Calculated properties

According to r2SCAN meta-GGA, rhombohedral ordered CdS0.2Te0.8 (No. 160) (-1.6% uniaxial strain along [1-100]) has an average volume per atom of 33 Å3/atom.